Simulation summary

ωB97X-D3(BJ) predicts that gaseous CF3Br⁺ (doublet, cation of: bromotrifluoromethane) (remark: a structure keeps a stray imaginary mode) has a vibrational zero-point energy of 0.378 eV and a highest harmonic frequency of 1472 cm-1.

r2SCAN+rVV10//rev-vdW-DF2 gives N2H4* → 2 NH2* on O-precovered Ru(0001) (11.8 O/nm²) (surface cell area 1.02 nm²) (remark: the same calculation in rev-vdW-DF2 missed its lab check on clean surfaces' barriers; the layer rearranges into a higher form than its reference, and a lower one may exist) a barrier height from the adsorbed reactant to the transition state of 1.02 eV, an activation barrier for the back reaction starting from separately adsorbed products of 2.07 eV and a ΔΔE_TS (covered − clean, each vs. gas phase) of 0.87 eV.

PBEsol (partly with r2SCAN force constants) + T-matrix and Boltzmann transport predicts that Pb on Si's site in 4H-SiC in P63mc (4H polytype, hexagonal (h) Si site, neutral, 1e20 defects/cm³, averaged over directions) (remark: the same calculation in r2SCAN missed its lab check; from a small supercell, whose images affect the defect strongly) has a 300 K lattice thermal conductivity with phonon MFPs boundary-limited to 20 nm of 25.6 W m-1 K-1, a 300 K lattice thermal conductivity with phonon MFPs boundary-limited to 100 nm of 55.1 W m-1 K-1 and a 300 K lattice thermal conductivity with phonon MFPs boundary-limited to 1000 nm of 84.1 W m-1 K-1.

r2SCAN+rVV10//rev-vdW-DF2 predicts that adsorbed BH2Cl on Mo(110) (remark: the same calculation in rev-vdW-DF2 missed its lab check on binding energies) has a free energy of adsorption with harmonic vibrational contributions at 200 °C and 10 Pa of -1.69 eV, a free energy of adsorption with harmonic vibrational contributions at 300 °C and 10 Pa of -1.43 eV and a free energy of adsorption with harmonic vibrational contributions at 400 °C and 10 Pa of -1.16 eV.

ωB97M-V//ωB97X-D3(BJ) gives the dimer-to-monomer reaction (MgF2)2 → MgF2 + MgF2 in the vapor phase (remark: not checked against measurements) a bond cleavage energy at 0 K of 2.52 eV.

r2SCAN+rVV10 predicts that the reaction HfCl4 → HfCl3* + Cl* at a full inhibitor layer of 3-hexyne (bound by hexyne → C6H9* + ½ H2; 3.4 per nm²) on clean W(110) surface (1.48 nm² supercell) (remark: not checked against measurements; the top may be a constrained point on the way into the layer) has a TS energy relative to separated reactants of 1.02 eV, an Ea from the adsorbed state of 1.50 eV and an inhibitor-induced shift in transition-state energy (inhibited minus uninhibited surface, each at its best site) of 4.04 eV.

transition-state theory on ωB97M-V//r2SCAN+rVV10 predicts that the reaction C3H9OSi* + H2 → C3H10OSi + H* at a full inhibitor layer of (dimethylamino)trimethylsilane (bound by SiMe3(NMe2) + H* → SiC3H9* + C2H7N; 2.7 per nm²) on amorphous Al2O3 with 7.2 OH/nm² (surface cell area 1.11 nm², p = 10 Pa) (remark: r2SCAN+rVV10 missed its lab check on layers' densities and losses; one patch of a glass that a learned potential made; the slab has a lower form) has a base-10 logarithm of the per-site net rate in s⁻¹ at 150 °C, assuming no competing reactions of -22.3, a base-10 logarithm of the per-site net rate in s⁻¹ at 250 °C, assuming no competing reactions of -17.5, a base-10 logarithm of the per-site net rate in s⁻¹ at 350 °C, assuming no competing reactions of -14.3 and a base-10 logarithm of the per-site net rate in s⁻¹ at 450 °C, assuming no competing reactions of -12.0.

optB88-vdW//rev-vdW-DF2 predicts that surface decomposition of SiClF3* to SiF3* + Cl* on the Si termination of NbSi2(10-12) (remark: not checked against measurements) has a ΔEr (each adsorbed species calculated separately) of -0.87 eV.

r2SCAN gives a La-on-Zr substitution in orthorhombic HZO in Cmmm a d_min(La–O), q = 0 of 2.27 Å and a displacement of La from the lattice site in charge state 0 of 0.35 Å.

HSE06 gives the Zn–vacancy pair in silicon (charge -2, spin 1, about C3v symmetry, nucleus: Si with 4 Si at 2.36 to 2.37 Å, 3.98 Å from the atom with the most spin, mean of 6 alike) (remark: rough, as it's sensitive to the k-mesh; the isotropic part lacks core polarization) a Si-29 contact hyperfine constant of -11.8 MHz and a silicon-29 dipolar hyperfine coupling constant (A∥ − A_iso)/2 of -1.90 MHz.

r2SCAN on HSE06 geometries gives a vacancy on the Si sublattice paired with a Zr-on-Si substitution in low quartz (silica) (charge -1, spin 1/2, about C1 symmetry, nucleus: Si with 4 O at 1.61 to 1.62 Å, 4.15 Å from the atom with the most spin) (remark: the isotropic part lacks core polarization) a Si-29 contact hyperfine constant of -0.85 MHz and a silicon-29 dipolar hyperfine coupling constant (A∥ − A_iso)/2 of -0.27 MHz.

PBE0-D3(BJ)//ωB97X-D3(BJ) gives gaseous Rh(OH)3 (name: trihydroxorhodium) (remark: not checked against measurements) a vertical IP of 9.22 eV, an adiabatic ionization potential of 9.00 eV, a vertical first electron affinity of 0.82 eV, an adiabatic electron affinity of 1.97 eV and an anion vertical electron detachment energy (VEDE) of 2.72 eV.

r2SCAN+rVV10 predicts that a La-on-Ge substitution in cristobalite-like germanium diselenide in I-42d has a d_min(La–Se), q = +1 of 2.84 Å, a displacement of La from the lattice site in charge state +1 of 2.21 Å, a d_min(La–Se), q = 0 of 2.82 Å, a displacement of La from the lattice site in charge state 0 of 1.65 Å, a d_min(La–Se), q = -1 of 2.82 Å and a displacement of La from the lattice site in charge state -1 of 1.18 Å.

B2GP-PLYP-D3(BJ)//ωB97X-D3(BJ) predicts that the gas-phase dissociative electron attachment e⁻ + HfCl3(acac) → HfCl2(acac)⁻ + Cl (acac: acetylacetonato) (remark: not checked against measurements; a ground state's spin is unsure) has a 0 K thermochemical threshold energy of 3.43 eV.

r2SCAN predicts that a native N interstitial in aluminum nitride (charge +3, atom: Al with 5 N at 1.84 to 2.32 Å and 3 Al at 2.59 to 2.60 Å, 2.3 Å from the defect) has a ground-state q_Bader(Al) of 2.40 e and a change in Al Bader charge relative to the perfect crystal of 0.00 e.

PBEsol on r2SCAN geometries gives the coherent twin interface on the (111) plane in cubic aluminum phosphide in F-43m (twinned by rotation, polarity preserved) an electron potential energy discontinuity at the fault, positive if higher on the cation-face side of 0.032 eV.

r2SCAN gives an O atom (bonded to 1 In, 1 Ga and 1 Zn; 3.97 Å from the defect) at an O vacancy (charge 0; the missing O was bonded to 3 In and 1 Ga; nearest metals In at 2.2 Å, Ga at 2.2 Å, In at 2.4 Å, In at 2.8 Å and In at 3.0 Å) in low-density amorphous InGaZnO4 (5.53 g/cm³) (remark: such values missed their lab check; a learned potential made the glass) a ¹⁷O quadrupole coupling C_Q (eQV_zz/h) of 4.50 MHz and an EFG asymmetry parameter η of 0.66.

PBE0-D3(BJ)/SMD//B3LYP-D4 with no outer waters predicts that the aqueous conversion of [Cu(SO4)2(H2O)4]²⁻ (octahedral, doublet, ligand bound by 2 sulfuryl O) to [Cu(SO4)2(H2O)3]²⁻ (square pyramidal, doublet, ligand bound by 2 sulfuryl O) (balanced by liquid water; ligand, in any protonation state: sulfate) (remark: not checked against measurements) has a standard Gibbs energy difference (products − reactants) at 25 °C of -8.4 kJ/mol.

r2SCAN predicts that a water impurity in amorphous In2O3 (one extra H2O, in molecular form or as two OH groups) (at a site beside a void where it rests at charge 0 as two hydroxyls, with O bonded to In at 2.19 Å, In at 2.20 Å, In at 2.62 Å, and O bonded to In at 2.21 Å, In at 2.23 Å, Fermi level at the conduction band minimum, against water vapour) (remark: a learned potential made the glass; not checked against measurements, and a related check on crystals missed; without dispersion; one site in one model) has an energy of formation for charge state 0 of -1.35 eV.

optB88-vdW//rev-vdW-DF2 predicts that surface decomposition of SiCl3I* to SiCl3* + I* on the Si termination of TaSi2(10-12) (remark: the same calculation in rev-vdW-DF2 missed its lab check) has a barrier height from the adsorbed reactant to the transition state of 0.30 eV and a transition-state level on the energy profile, with the gas-phase reactant as zero of -0.31 eV.

LAK on r2SCAN geometries gives an O vacancy (charge +1; the missing O was bonded to 5 Zn; nearest metals Zn at 2.2 Å, Zn at 2.2 Å, Zn at 2.3 Å, Zn at 2.4 Å and Zn at 2.7 Å) in a-Ga-Zn-O (cation ratio Ga:Zn = 1:5) (remark: not checked against measurements; a learned potential made the glass; it may ionize in a larger cell; this form is never the stable one in HSE06) an overall ESR hyperfine broadening from In, Ga and H nuclei (standard deviation σ) of 2.2 mT, an overall ESR hyperfine broadening from In, Ga and H nuclei (standard deviation σ, single dominant nucleus excluded) of 1.2 mT and a normalized participation ratio of the spin density (~150-atom cell) of 0.083.

optB88-vdW//rev-vdW-DF2 predicts that Mo((CH3)3CN)(NH3)* dissociation to Mo(NH3)* + (CH3)3CN* on β-Mo2N(001) (Mo/N-terminated) (remark: the same calculation in rev-vdW-DF2 missed its lab check; the program warned about an electronic state; the barrier may be too low, as DFT didn't follow the whole path) has a barrier height from the adsorbed reactant to the transition state of 0.93 eV.

DD-RSH-CAM gives B at an interstitial site in triclinic Ge4Se3S in P-1 (atomically ordered alloy) (remark: a lower state may be missing; a further charge may be stable; this method missed its lab check) a maximum stable charge state of 3 e and a lower limit of the stable charge states of -3 e.

HSE06 on r2SCAN geometries gives an O atom (bonded to 3 In and 1 Ga; 2.59 Å from the defect) at interstitial H (charge -1; as a hydroxyl; nearest metals Ga at 2.4 Å, In at 2.4 Å, Ga at 2.4 Å, In at 2.7 Å and Ga at 2.7 Å) in a-In-Ga-O (cation ratio In:Ga = 2:1) (remark: such values missed their lab check; a learned potential made the glass; the structure isn't a minimum in HSE06; metals trap two of the electrons, and in HSE06 such forms are almost never as stable as charge +1; the sign means little, as η is near 1) a ¹⁷O quadrupole coupling C_Q (eQV_zz/h) of 3.36 MHz.